According to optB88-vdW//rev-vdW-DF2, the reaction CHOH* → CH* + OH* on Al-terminated γ-TiAl(110) (remark: not checked against measurements) has a ΔEr (each adsorbed species calculated separately) of -2.17 eV.
At the optB88-vdW//rev-vdW-DF2 level, the elementary step Ta(CH3O)2(ads) + H(ads) → Ta(CH3O)(ads) + CH3OH(ads) on the Al-terminated (110) surface of Al3Ta (remark: this method puts whole depositions too far uphill) shows a ΔEr (each adsorbed species calculated separately) of 1.15 eV.
At the RPBE//rev-vdW-DF2 level, the reaction CuH* → Cu* + H* on Cu(111) (remark: this method puts whole depositions too far uphill) shows a ΔEr (each adsorbed species calculated separately) of -0.27 eV.
According to RPBE//rev-vdW-DF2, the reaction BH2OC(CH3)(CHC(CH3)(O))* → acac* + BH2* on Mo(111) (acac: acetylacetonate) (remark: not checked against measurements) has a ΔEr (each adsorbed species calculated separately) of -0.85 eV.
At the RPBE//rev-vdW-DF2 level, the reaction SiC* → C* + Si* on Ru/Si-terminated CsCl-type RuSi(110) (remark: not checked against measurements) shows a ΔEr (each adsorbed species calculated separately) of 0.44 eV.
According to rev-vdW-DF2, the elementary step SiCl2I2* → SiClI2* + Cl* over the silicon-terminated (021) facet of C49-phase TiSi2 (axis convention a < c < b) (remark: not checked against measurements; the surface itself rearranges; an adsorbate has partly split) has a ΔEr (each adsorbed species calculated separately) of -1.52 eV.
At the RPBE//rev-vdW-DF2 level, the AlH(CH3)* fragmentation step giving AlH* + CH3* on a NiAl(110) slab with an Al/Ni mixed termination (remark: this method puts whole depositions too far uphill) shows a ΔEr (each adsorbed species calculated separately) of 1.09 eV.
At the optB88-vdW//rev-vdW-DF2 level, the reaction NH3* → NH2* + H* on Ru(0001) precovered with 2.9 tmm per nm² (1.02 nm² cell, tmm: trimethylenemethane) (remark: not checked against measurements) shows a ΔEr (each adsorbed species calculated separately) of -0.35 eV.
According to RPBE//rev-vdW-DF2, the reaction HCl* → Cl* + H* on Si-terminated tetragonal MoSi2(112) precovered with 8.1 Cl per nm² (1.24 nm² of surface per periodic cell) (remark: not checked against measurements; the surface itself rearranges; the layer rearranges into a lower form than its reference; the layer has a lower arrangement that the search missed; may include a further rebuilding of the surface) has a ΔEr (each adsorbed species calculated separately) of 0.32 eV.
At the rev-vdW-DF2//r²SCAN+rVV10 level, the reaction H* + H* → H2(g) (recombinative desorption) with one atom from each of two neighbouring top atoms that aren't dimerised (SiH-H and SiH-H) on biaxially strained H-covered Si(001)-(2×1), ε = +1.5% (cell cross-section 2.44 nm² parallel to the surface) (remark: not checked against measurements) shows a reaction energy to the separated products of 0.19 eV, a surface reaction energy excluding product desorption of 0.17 eV and an energy of desorption of the gaseous product of 0.03 eV.
According to r²SCAN+rVV10, the reaction AlHMe2 → AlMe2* + H* (dissociative adsorption) on bare Ir(111) surface (cell cross-section 1.02 nm² parallel to the surface) (remark: not checked against measurements) has a reaction energy relative to the separated reactants, product at the best site found of -3.62 eV.
At the rev-vdW-DF2 level, the reaction Ta((CH3)3CN)N* → TaN* + (CH3)3CN* on N-terminated ε-TaN(10-11) (remark: this method puts whole depositions too far uphill) shows a ΔEr (each adsorbed species calculated separately) of -0.11 eV.
At the r²SCAN+rVV10//rev-vdW-DF2 level, cleavage of hydrogen from surface-bound SiH2CH3, with SiHCH3 and H both staying adsorbed, on TaSi2(10-12) terminated by silicon (remark: not checked against measurements; the surface itself rearranges) shows a ΔEr (each adsorbed species calculated separately) of -0.36 eV.
According to HSE06-D3(BJ)//r²SCAN+rVV10, the reaction [C6H13S]* + MoO2Cl2 → Cl* + [C6H13S]MoO2Cl at a full inhibitor layer of hexanethiol (bound by HexSH + OH* → C6H13S* + H2O; 4.5 per nm²) on OH-terminated amorphous Al2O3 (7.2 OH nm⁻²) (cell footprint 1.11 nm²) (remark: not checked against measurements; one patch of a glass that a learned potential made; the slab has a lower form) has a reaction energy from the separated reactants to the adsorbed products of -0.57 eV.
At the HSE06-D3(BJ)//r²SCAN+rVV10 level, the reaction O-SiCl3* + NH3 → O-SiCl2(NH2)* + HCl (co-reactant's ligand exchange; following O-H* + SiCl4 → O-SiCl3* + HCl; the grafted Si is bonded to one O of the surface) on α-cristobalite SiO2(101) with 4.9 single silanols per nm² (1.63 nm² cell) (remark: not checked against measurements) shows a reaction energy ΔE, separated reactants → separated products of 0.04 eV, a reaction energy for the lowest-energy site found, between separated reactants and separated products of -0.03 eV, an energy change from separated reactants to products still adsorbed on the surface of -0.49 eV and an energy of desorption of the gaseous product of 0.54 eV.
At the rev-vdW-DF2 level, the reaction CH* → C* + H* on Rh(211) (remark: not checked against measurements) shows a ΔEr (each adsorbed species calculated separately) of -0.16 eV.
According to rev-vdW-DF2//r²SCAN+rVV10, the reaction Hf(NMe2)4 → C8H23HfN4* + H* (by C-H scission; Hf(NMe2)4 = tetrakis(dimethylamido)hafnium) at a full inhibitor layer of pyrrole (bound by pyrrole → C4H4N* + ½ H2; 4.7 per nm²) on bare W(110) surface (cell footprint 1.48 nm²) (remark: not checked against measurements; a product has no bond to the surface, and might desorb) has a reaction energy from the separated reactants to the adsorbed products of 0.12 eV.
At the r²SCAN+rVV10//rev-vdW-DF2 level, the dissociation of adsorbed SiH2CH3 to adsorbed CH3 and SiH2 on Sc/Si-terminated ScSi(010) (c < a < b setting) (remark: not checked against measurements; the program warned about an electronic state) shows a ΔEr (each adsorbed species calculated separately) of 0.02 eV.
According to rev-vdW-DF2, the reaction SiH2CH3* → CH3* + SiH2* on Ni/Si-terminated NiSi(111) (remark: not checked against measurements) has a ΔEr (each adsorbed species calculated separately) of -0.44 eV.
According to rev-vdW-DF2, the reaction SiOCH(CH2N(CH3)2)(CH3)* → dmap* + Si* on Si-terminated NiSi2(111) (dmap: 1-dimethylamino-2-propoxide) (remark: not checked against measurements) has a ΔEr (each adsorbed species calculated separately) of -0.59 eV.
At the optB88-vdW//rev-vdW-DF2 level, the reaction HCO* → CH* + O* on Co/Si-terminated CoSi2(110) (remark: not checked against measurements) shows a ΔEr (each adsorbed species calculated separately) of -1.50 eV.
According to rev-vdW-DF2//r²SCAN+rVV10, the etch step (*N)2(*NH)SiBr + H2O(g) → (*N)2SiBr(OH)···*NH2 (H2O adding across the Si-N back bond (to *NH)) on β-phase Si3N4 (0001) surface functionalized with NH2 at 6.0 groups/nm² and NH at 6.0 groups/nm² (computational cell spanning 1.50 nm² in the surface plane) (remark: not checked against measurements; other bonds change too; the product isn't quite the equation's) has an energy change on forming the product from the separated reactants of -1.05 eV.
According to rev-vdW-DF2//r²SCAN+rVV10, the reaction N-H* + RuO4 → N-RuO3(OH)* on a-Si2N2O surface with 1.7 NH2 nm⁻², 3.4 OH nm⁻² and 3.4 NH nm⁻² (cell footprint 1.18 nm²) (remark: not checked against measurements; its edge-sharing tetrahedra may be unusually reactive; one patch of a glass that a learned potential made; the slab has a lower form) has a reaction energy from the separated reactants to the adsorbed products of 0.38 eV.
At the r²SCAN+rVV10 level, the reaction Si-O + H2O → Si-OH + H-O of one molecule with one Si-O bond in vitreous Na2Si2O5 (one 1.67 Å bond screened for low product energy, nearest neighbours 4 O for the attacked Si and 2 Si plus 1 Na for the leaving O, whose remaining bonds lie 92° and 150° from this one) (remark: this method missed its lab check on reaction energies; a learned potential made the glass; other bonds change too; the search is unsure in glasses with a metal) shows a reaction energy ΔE referenced to the isolated molecule and the bare glass, negative if favorable of -1.45 eV.
According to r²SCAN+rVV10//rev-vdW-DF2, CH3C* → CH3* + C* on Si-terminated PtSi(011) (b < a < c setting) (remark: not checked against measurements; the surface itself rearranges) has a ΔEr (each adsorbed species calculated separately) of 0.23 eV.
According to rev-vdW-DF2, the reaction H2* + Br* → HBr* + H* on Si-terminated tetragonal WSi2(112) (remark: not checked against measurements) has a ΔEr (each adsorbed species calculated separately) of 0.79 eV.
According to RPBE//r²SCAN+rVV10, the reaction SiMe3(NHSiMe3) → hmds* + H* (by N-H scission, with the H going to the surface's N; SiMe3(NHSiMe3) = hexamethyldisilazane) on bare TiN(100) slab (cell footprint 1.16 nm²) (remark: not checked against measurements) has a reaction energy from the separated reactants to the adsorbed products of 2.01 eV.
According to r²SCAN+rVV10//rev-vdW-DF2, IrF* + H* → Ir* + HF* on IrAl(110) (mixed Al/Ir termination) (remark: this method puts whole depositions too far uphill) has a ΔEr (each adsorbed species calculated separately) of 1.37 eV.
At the RPBE//r²SCAN+rVV10 level, the reaction H* + H* → H2(g) (recombinative desorption) at two bonded surface atoms (Ga-H and N-H) on otherwise clean (10-10)-oriented Al0.25Ga0.75N surface (cell cross-section 1.29 nm² parallel to the surface) (remark: not checked against measurements; one random arrangement of the alloy) shows a reaction energy to the separated products of 1.61 eV, a surface reaction energy excluding product desorption of 1.65 eV and an energy of desorption of the gaseous product of -0.04 eV.
At the r²SCAN+rVV10 level, the reaction Si-O + HBr → Si-Br + H-O of one molecule with one Si-O bond in amorphous carbon-doped silicon oxide (SiCOH) with a methyl/Si molar ratio of two thirds (represented by Si27C18O45H54) (averaged over 3 representative bonds) (remark: this method missed its lab check on reaction energies; the glass is a bond-switching model) shows a reaction energy ΔE referenced to the isolated molecule and the bare glass, negative if favorable of 0.53 eV.